Within GLLB-SC, Ti3PtS8 (R-3m) (on the lattice of Sn3PtS8) is found to have a calculated band gap of 0.9 eV.